Calculated properties

r²SCAN gives interstitial carbon in Be₂Co₃U (#191) a binding energy of a single interstitial C atom of -1.15 eV, a volume change on inserting one C atom of 9.5 Å^3 and a change in total magnetization of the cell upon insertion of one C atom of -0.32 μB.